DFT results

interstitial oxygen near the SiO<sub>2</sub>-on-Si<sub>0.75</sub>Ge<sub>0.25</sub>(001) interface, Si<sub>0.75</sub>Ge<sub>0.25</sub> strained to Si, in Si<sub>0.75</sub>Ge<sub>0.25</sub>, 0.1 Å from interface 1, bonds to 2 Si in charge state 0, to 2 Si in charge state -2; TASK (remark: one site in one model; a metastable level in HSE06; its rebonding leaves an atom further out short of a bond; the same calculation in HSE06 missed its lab check); transition level above valence band of Si0.75Ge0.25 (-1/-2): 0.66 eV